| formula | case | theory | remark | ionisation energy [eV] |
|---|---|---|---|---|
| Ge2PBr | sheet, +1% biaxial strain in its plane | HSE03 | - | 5.69 |
| BiSbTe3 | nanosheet | WC | - | 5.03 |
| CdTeMoO6 | nanosheet | DFT-LDA | - | 8.12 |
| InSbSe2Te | nanosheet, in the BiSbSe2Te lattice | DFT (PBE) | doubtful | 5.72 |
| InGaSe2 | nanosheet | DFT-LDA | - | 6.13 |
| GeBiSbTe4 | sheet, +1% biaxial strain in its plane | DFT-LDA | doubtful: the k-points may have missed a band edge, or a crossing of bands | 5.55 |
| SnGeS2 | nanosheet, in the SnGeSe2 lattice | rev-vdW-DF2 | - | 5.49 |
| GeBi2Se2Te2 | nanosheet | HSE06 hybrid DFT | doubtful | 5.54 |
| SnS2 | nanosheet | DFT (PBEsol) | - | 6.76 |
| GeSnI4 | sheet, -0.75% biaxial strain in its plane | PBEsol+D3 | - | 5.66 |
| MnBi2Te4 | nanosheet | HSE06 hybrid DFT | - | 5.31 |
| Zn2PI | sheet | HSE06@PBE | doubtful | 4.97 |
| ZrS2 | nanosheet | DFT (PBE) | - | 6.47 |
| WMoTe4 | nanosheet, isotropic in-plane strain of +0.8% | RPBE | doubtful: the k-points may have missed a band edge, or a crossing of bands | 4.78 |
| BiSb3Se4Te2 | sheet | HSE06@PBE | - | 5.76 |
| MgSn2O3 | nanosheet, +1% uniaxial strain along the shortest lattice vector | HSE06@PBE | - | 5.55 |
| GeS | nanosheet | HSE06@PBE | - | 5.55 |
| ZrTiS2Se2 | nanosheet | DFT (PBE) | - | 5.51 |
| ZrTe2 | sheet | DFT (PBEsol) | - | 5.52 |
| HfZrS2Se2 | nanosheet, isotropic in-plane strain of -1% | HSE03 | - | 6.12 |
| WTe2 | nanosheet | r2SCAN meta-GGA | - | 4.87 |
| As2Te3 | nanosheet, isotropic in-plane strain of +4.8% | DFT (PBE) | - | 5.11 |
| Sn2NBr | nanosheet, -0.8% in-plane uniaxial strain perpendicular to the shortest lattice vector | HSE06@PBE | - | 5.65 |
| InCl | nanosheet | RPBE | - | 5.06 |